{"compound": "Rb4Br2IClF4", "space_group": "Amm2", "system": "on the lattice of Cs4Br2IClF4", "method": "DD-PBE0", "calculated band gap [eV]": 5.71}